First-principles data

| Crystal | Symmetry | Functional | States at the Fermi level per eV per atom of its element (Gd 5d) | States at the Fermi level per eV per atom of its element (Gd 4f) | States at the Fermi level per eV per atom of its element (Cu 3d) | States at the Fermi level per eV per atom of its element (Al 3p) |
|---|---|---|---|---|---|---|
| GdCuAl2 | Cmmm | DFT-r2SCAN | 0.80 | 0.022 | 0.12 | 0.33 |